DFT results

## Sc2Co2Ni15 in P63/mmc
r2SCAN results
formation enthalpy: -0.14 eV per atom

## tetragonal Al3 Ru2 in I4/mmm
r2SCAN results
formation enthalpy: -0.76 eV per atom

## perite PbBiO2Cl
r2SCAN results
formation enthalpy: -1.43 eV per atom

## Li4CaP2 in R-3m
r2SCAN results
formation enthalpy: -0.97 eV per atom

## beta-SrCN2
HSE06 results
formation enthalpy: -0.86 eV per atom
experimental value: SrCN2 (phase not stated): formation enthalpy -72.5 kcal/mol (298 K)

## ScZnIn in P-62m
r2SCAN results
formation enthalpy: -0.41 eV per atom

## trigonal Cr1 Li1 O4 Rb1 in P31c
r2SCAN results
formation enthalpy: -2.16 eV per atom

## orthorhombic Ba1 Cd1 O2 in Pnma
r2SCAN results
formation enthalpy: -2.05 eV per atom

## hexagonal Bi2 Mn1 Zr6 in P-62m
r2SCAN results
formation enthalpy: -0.34 eV per atom

## AgCrF4 in P21/c
r2SCAN results
formation enthalpy: -2.47 eV per atom

## tetragonal Ag7 Ga3 Li2 in I4/mmm
r2SCAN results
formation enthalpy: -0.12 eV per atom

## orthorhombic Al1 Pu2 Si2 in Immm
r2SCAN results
formation enthalpy: -0.56 eV per atom